Calculated properties

* otherwise H-passivated Si(001)-(2×1) surface, band of the antisymmetric deformation of SiH3 bonded to Ge (4 modes per cell) at the reacting site after the step Si2H6(g) → SiH3* + SiH3* (at the two atoms of one dimer (bare Ge and bare Ge)), 2.4 nm² cell: r²SCAN+rVV10 (remark: not checked against measurements; this method's intensities are noisy on Si and Ge, and weak ones by twofold or more; the product may have lower forms) I_IR per cell (E ⊥ surface) 6.1 km/mol
* a-SiO2 with 4.1 surface OH sites per nm², band of the antisymmetric Si-Cl stretch of Cl bonded to Si (one mode per cell) at the reacting site after the step O-H* + SiHCl3 → O-SiHCl2* + HCl, 1.5 nm² cell: rev-vdW-DF2 (remark: not checked against measurements; one small patch, and a learned potential made the glass; the product may have lower forms) I_IR per cell (E ⊥ surface) 33 km/mol
* (10-10) surface of AlN with one NH2 group bonded to each outermost aluminum and one hydrogen atom to each outermost nitrogen, band of the scissor of NH2 bonded to Al and Hf (mixed with the scissor of NH2 bonded to Al; one mode per cell) at the reacting site after the step N-H* + HfCl4 → N-HfCl3* + HCl, 0.9 nm² cell: GGA-PBEsol (remark: not checked against measurements; the product may have lower forms; rough, from few k-points) integrated IR absorption intensity per cell, summed over both in-plane polarisations 31 km/mol
* hydroxylated α-Al2O3(0001) (15.3 bridging OH/nm²), band of the bend of OH bonded to two Al (mixed with the bend of OH bonded to two Al and Mo; the 2nd highest in wavenumber of 4 such; 5 modes per cell) at the reacting site after the step O-H* + O-MoF5* → (O)2MoF4* + HF (earlier: MoF6 binds at O-H and loses F as HF), 1.4 nm² cell: r²SCAN+rVV10 (remark: not checked against measurements; the product may have lower forms) I_IR per cell (E ⊥ surface) 31 km/mol
* β-Si3N4(0001) with 6.0 NH2/nm² and 6.0 NH/nm², band of the antisymmetric N-H stretch of hydrogen-bonded NH2 bonded to Si (the lower in wavenumber of 2 such; 3 modes per cell) at the reacting site after the step N-MoF5* + N2H4 → N-MoF4(NHNH2)* + HF (earlier: MoF6 binds at N-H and loses F as HF; one surface proton had also moved), 1.5 nm² cell: GGA-PBEsol (remark: not checked against measurements; the product may have lower forms) I_IR per cell (E ⊥ surface) 62 km/mol
* OH-covered monoclinic HfO2(-111) (2.3 terminal OH nm⁻², 2.3 bridging OH nm⁻²), band of the bend of OH bonded to two Hf (the 2nd highest in wavenumber of 3 such; one mode per cell) at the reacting site after the step O-H* + MoO2Cl2 → O-MoO2Cl* + HCl, 1.3 nm² cell: GGA-PBEsol (remark: not checked against measurements; the product may have lower forms) I_IR per cell (E ⊥ surface) 1.7 km/mol
* adsorbate-free Ru(0001), band of the bend of CH bonded to two C and Ru (mixed with the bend of NH bonded to C and Ru; C-C stretch of CH bonded to two C and Ru; the 4th highest in wavenumber of 7 such; 3 modes per cell) at the reacting site after the step aniline → NHPh* + H* (aniline dissociates at a bond to H), 1.0 nm² cell: GGA-PBEsol (remark: not checked against measurements; the product may have lower forms) I_IR per cell (E ⊥ surface) 0.7 km/mol
* H-covered 3C-SiC(001)-2×1, band of the bend of SiH bonded to two C and Si (the lower in wavenumber of 2 such; one mode per cell) at the reacting site after the step CH3(g) + H* → CH4(g) (at a surface Si atom), 1.5 nm² cell: GGA-PBEsol (remark: not checked against measurements; the product may have lower forms; less sure, as it couples to atoms that were held) I_IR per cell (E ⊥ surface) 0.1 km/mol
* Ge(100)-(2×1):H,OH (one of each per dimer, OH at the same end of every dimer in a row), band of the antisymmetric N-C stretch of CH3 bonded to N (mixed with the skeletal bend at Hf bonded to three N and O; 3 modes per cell) at the reacting site after the step O-H* + Hf(NMe2)4 → O-Hf(NMe2)3* + HNMe2, 1.3 nm² cell: GGA-PBEsol (remark: not checked against measurements; the product may have lower forms) I_IR per cell (E ⊥ surface) 41 km/mol
* (2×1)-reconstructed Si0.5Ge0.5(100) surface with each dimer atom capped by a single H, band of the antisymmetric C-H stretch of CH3 bonded to N (the lower in wavenumber of 2 such; 9 modes per cell) at the reacting site after the step Si-H* + Hf(NMe2)4 → Si-Hf(NMe2)3* + HNMe2, 1.2 nm² cell: rev-vdW-DF2 (remark: not checked against measurements; one random arrangement of the alloy; the product may have lower forms) I_IR per cell (E ⊥ surface) 110 km/mol